## Ru (ruthenium) in P63/mmc, oxygen interstitial defect (O(i))
PBEsol + defect scattering theory results
residual resistivity in the dilute limit (averaged over directions): 6.53 μΩ cm per at.%

## SiO2/4H-SiC(11-20), Si atom (bonded to 3 C at 1.88 to 1.97 Å and 1 Si at 2.44 Å; 1.9 Å from the defect's centre; 2.4 Å into the 4H-SiC from the interface) at a C vacancy (charge -2; 3.8 Å into the 4H-SiC from the interface) in a stack
r²SCAN ΔSCF on HSE06 geometries results
remark: atoms' shifts narrowly missed their lab check; one small model of the interface; the frozen core made Si's shifts 12% too large in test molecules
core-level Si 2p binding-energy shift (relative to the same atom without the defect): -1.93 eV

## (10-10) 180° domain wall in wurtzite Al0.833Sc0.083B0.083N, zigzag IDB*, single disorder realization, 216 sites
r²SCAN on r²SCAN+rVV10 geometries results
remark: not checked against measurements; the walls aren't all flat
wall energy: 239 mJ/m²
mean barrier for the wall to move one step, held flat: 506 mJ/m²

## bilayer of WSSe (Se-W-S from the bottom) on MoSSe (Se-Mo-S from the bottom) in AbA AcA stacking, anion positions in capital letters, lowest plane first, strained to remove the lattice mismatch
rev-vdW-DF2 results
remark: not checked against measurements
electrostatic potential step (vacuum above minus below): -1390.5 mV